Simulation summary

W2MoReS8 (Imm2, orthorhombic), uniaxial [100] strain of -3.6%
functional: PBE+D3(BJ)
distance from W to its farthest first-shell neighbor: 2.419 Å
average lateral strain: 0.747 %

WTiO4 (Cmmm), +1% uniaxial strain along [001]
functional: PBEsol
distance from W to its farthest first-shell neighbor: 2.017 Å
average lateral strain: -0.315 %